Calculated properties

Calculations on an In atom (bonded to 6 O; to 7 O without the defect; 2.66 Å from the defect) at an O vacancy (charge 0; the missing O was bonded to 4 In; nearest metals In at 1.6 Å, In at 1.9 Å, In at 2.0 Å, In at 2.7 Å and In at 3.6 Å) in a-InGaZnO (In:Ga:Zn = 4:1:1) with LAK on r²SCAN geometries (remark: such values missed their lab check, which had only other elements; a learned potential made the glass) yield a quadrupole coupling C_Q of ¹¹⁵In of 131 MHz. With HSE06 on r²SCAN geometries, we obtain for an In atom (bonded to 4 O and 1 H; to 5 O without the defect; 1.93 Å from the defect) at an O vacancy with one H 2.2 Å away (charge -1; as H on metal; the missing O was bonded to 1 In, 1 Ga and 2 Zn; the metals nearest to the vacant site are Ga at 1.7 Å, Zn at 1.8 Å, Zn at 2.3 Å, In at 2.4 Å and Zn at 2.9 Å) in a-InGaZnO4 model prepared by cooling at 3 K/ps (remark: such values missed their lab check, which had only other elements; a learned potential made the glass; metals trap two of the electrons, and in HSE06 such forms are almost never as stable as charge +1) a quadrupole coupling C_Q of ¹¹⁵In of 261 MHz. Calculations on an In atom (bonded to 5 O and 1 H; to 6 O without the defect; 1.91 Å from the defect) at an O vacancy holding two H (charge +2; as one H on metal and a hydroxyl; the missing O was bonded to 2 In and 1 Zn; nearest metals Zn at 1.9 Å, In at 2.3 Å, In at 2.5 Å, Zn at 2.7 Å and In at 3.4 Å) in amorphous In-Zn oxide (In:Zn = 5:1) with r²SCAN (remark: such values missed their lab check, which had only other elements; a learned potential made the glass) yield a quadrupole coupling C_Q of ¹¹⁵In of -161 MHz and a field-gradient asymmetry η of 0.59. Calculations on an In atom (bonded to 5 O; 3.63 Å from the defect) at interstitial H (charge +1; as a hydroxyl; nearest metals Ga at 2.4 Å, In at 2.6 Å, Ga at 2.6 Å, In at 2.9 Å and In at 2.9 Å) in a-InGaZnO (In:Ga:Zn = 3:1:1) with HSE06 on r²SCAN geometries (remark: such values missed their lab check, which had only other elements; a learned potential made the glass) yield a quadrupole coupling C_Q of ¹¹⁵In of 158 MHz. With HSE06 on r²SCAN geometries, we obtain for an In atom (bonded to 6 O; 2.81 Å from the defect) at interstitial H (charge +1; as a hydroxyl; nearest metals In at 2.6 Å, Zn at 2.7 Å, In at 2.8 Å, In at 2.8 Å and Ga at 2.9 Å) in amorphous In-Ga-Zn oxide (In:Ga:Zn = 5:1:6) (remark: such values missed their lab check, which had only other elements; a learned potential made the glass) a quadrupole coupling C_Q of ¹¹⁵In of 158 MHz. Calculations on an In atom (bonded to 5 O; 3.41 Å from the defect) at an O vacancy (charge 0; the missing O was bonded to 1 In and 2 Zn; nearest metals In at 1.2 Å, Zn at 1.8 Å, Zn at 1.8 Å, In at 3.4 Å and Zn at 3.5 Å) in a-InZnO (In:Zn = 1:1) with r²SCAN (remark: such values missed their lab check, which had only other elements; a learned potential made the glass) yield a quadrupole coupling C_Q of ¹¹⁵In of -149 MHz and a field-gradient asymmetry η of 0.62. With LAK on r²SCAN geometries, we obtain for an In atom (with a share of the trapped electrons; neighbours O at 2.19, 2.20, 2.40 and 2.43 Å; nearest metal Zn at 2.85 Å; 1.94 Å from the defect) at an O vacancy (charge 0; the missing O was bonded to 1 In and 3 Zn; nearest metals Zn at 1.5 Å, In at 1.9 Å, Zn at 2.3 Å, Zn at 2.5 Å and Zn at 3.7 Å) in a-InGaZnO (In:Ga:Zn = 2:1:2) (remark: such values missed their lab check, which had only other elements; a learned potential made the glass) a quadrupole coupling C_Q of ¹¹⁵In of -293 MHz and a field-gradient asymmetry η of 0.49. Calculations on an In atom (neighbours O at 2.11, 2.12, 2.13 and 2.25 Å; H at 1.82 Å; nearest metal Zn at 3.19 Å; 1.82 Å from the defect) at an O vacancy holding one H (charge +1; as H on metal; the missing O was bonded to 4 In; nearest metals In at 1.9 Å, In at 2.4 Å, In at 2.4 Å, In at 2.8 Å and Zn at 3.5 Å) in a-InZnO (In:Zn = 2:1) with HSE06 on r²SCAN geometries (remark: such values missed their lab check, which had only other elements; a learned potential made the glass) yield a quadrupole coupling C_Q of ¹¹⁵In of -122 MHz and a field-gradient asymmetry η of 0.69. With r²SCAN with semicore states, we obtain for an In atom (bonded to 5 O at 2.04 to 2.32 Å) in amorphous In-Ga-Zn oxide (In:Ga:Zn = 2:3:1) (defect-free, quenched sample 4) (remark: such values missed their lab check, which had only other elements; a learned potential made the glass) a quadrupole coupling C_Q of ¹¹⁵In of -69 MHz. Calculations on an In atom (bonded to 5 O; 3.95 Å from the defect) at interstitial H (charge +1; as a hydroxyl; nearest metals Ga at 2.4 Å, Ga at 2.4 Å, In at 2.8 Å, In at 2.9 Å and Ga at 3.0 Å) in a-InGaO (In:Ga = 1:1) with LAK on r²SCAN geometries (remark: such values missed their lab check, which had only other elements; a learned potential made the glass; includes a lasting rearrangement of the glass; the sign means little, as η is near 1) yield a quadrupole coupling C_Q of ¹¹⁵In of -188 MHz. Calculations on an In atom (bonded to 6 O; 3.63 Å from the defect) at an O vacancy holding one H (charge -1; as H on metal; the missing O was bonded to 1 In and 2 Ga; nearest metals Ga at 1.8 Å, Ga at 2.0 Å, In at 2.5 Å, Zn at 3.3 Å and Ga at 3.4 Å) in amorphous In-Ga-Zn oxide (In:Ga:Zn = 1:4:1) with r²SCAN (remark: such values missed their lab check, which had only other elements; a learned potential made the glass; it may ionize in a larger cell; metals trap two of the electrons, and in HSE06 such forms are almost never as stable as charge +1) yield a quadrupole coupling C_Q of ¹¹⁵In of 156 MHz and a field-gradient asymmetry η of 0.40. Calculations on an In atom (bonded to 6 O; 3.03 Å from the defect) at interstitial H (charge +1; as a hydroxyl; nearest metals In at 2.5 Å, Zn at 2.5 Å, Zn at 2.8 Å, In at 2.9 Å and In at 3.0 Å) in a-InGaZnO (In:Ga:Zn = 3:2:1) with HSE06 on r²SCAN geometries (remark: such values missed their lab check, which had only other elements; a learned potential made the glass) yield a quadrupole coupling C_Q of ¹¹⁵In of 220 MHz.